{"formula": "B7As3Sb4", "sg": "R3", "case": "-1.2% biaxial strain in the (0001) plane", "xc": "GLLB-SC", "calculated E_gap [eV]": 1.29}